Computed values

1. Σ5(210) Ir GB interstitially co-doped with Cl at position 1 and S at position 2: PET-MAD (a learned potential) segregation energy per defect -2.52 eV, excess volume 4.69 Å
2. O hopping along Si³⁺-O-Si⁴⁺ at a Si(001)/SiO2 interface, model A (across 12: Si-O-Si 140°): PET-MAD (a learned potential) energy change in the hop 0.000 eV, migration barrier 0.691 eV